First-principles data

Compound & Space group & System & Theory & Remark & Result \\
\hline
S & P32 & Li substituting for S (site 2 of 2), 1 in 27 & PBEsol & - & total magnetic moment per cell 1 μB; maximum atom-resolved spin moment 0.314 μB \\
triclinic Al$_3$Co$_8$Si$_5$ & P1, no. 1 & - & HSE06 & - & theoretical band gap 0.00 eV \\
CHf$_2$Tl MAX phase & - & sulfur substituting for carbon ($\mathrm{S_{C}}$), dopant: S, 12.5% & HSE06 & - & electronic density of states near the Fermi level (within about 0.4 eV) 0.218 states/eV per atom \\
tetragonal Ca$_3$Ir$_4$Sn$_4$ & I$\bar{4}$2m, no. 121 & cadmium substituting for tin ($\mathrm{Cd_{Sn}}$), 1 out of 12 & BEEF-vdW & - & electronic density of states near the Fermi level (within about 0.4 eV) 0.493 states/eV per atom \\
tetragonal Ag$_2$Au$_2$La(1 0 0) slab & I4/mmm, no. 139 & 8.0-Å-thick slab & HISS & doubtful: it includes the strain energy of another functional's geometry & specific surface energy 1.01 J m-2 \\
hexagonal N$_6$VW$_5$ & P$\bar{6}$m2, no. 187 & - & SCAN+rVV10 & - & electronic density of states near the Fermi level (within about 0.4 eV) 0.475 states/eV per atom \\
tetragonal BaPt$_4$Si$_4$(0 0 1) slab & I4/m, no. 87 & 9.2-Å-thick slab & r²SCAN & - & average distance from each atom to its closest neighbor 2.485 Å; slab thickness between the outermost nuclei 7.785 Å; shortest interatomic distance 2.348 Å \\
orthorhombic ordered Sn$_{0.75}$Ge$_{0.25}$Te & Amm2, no. 38 & - & r2SCAN+rVV10 & - & average volume per atom 31.2 A^3/atom \\
tetragonal Pt$_2$Ru & I4/mmm, no. 139 & neutral interstitial hydrogen ($\mathrm{H_{i}}$), 27-atom simulation cell, Ru-rich chemical potentials & SevenNet-l3i5 (machine-learned potential) & - & formation enthalpy 0.94 eV \\
Rb2MnSe2 & Ibam & Cu substituting for Mn, 1 in 6 & PBEsol & not the ground state & total magnetic moment per cell 24 μB; maximum atom-resolved spin moment 4.192 μB \\
monoclinic Ir$_2$La$_5$Zn$_5$(1 0 0) slab & C2/m, no. 12 & 11.5-Å-thick slab & PBEsol & - & electronic density of states near the Fermi level (within about 0.2 eV) 0.866 states/eV per atom \\
Au4InSi & P-1 & (100) surface, 13.4 Å film & PBEsol & doubtful: the cells may differ in a second way, such as a distortion that only some of them made, so their differences needn't come from the stated change & electron work function 4.57 eV \\